Calculated properties

DFT-HSE06 gives the (10-1) surface of InSb2S4Cl in C2/m (ending in SCl over Sb, from the bulk band edges) an electron affinity of 4.07 eV.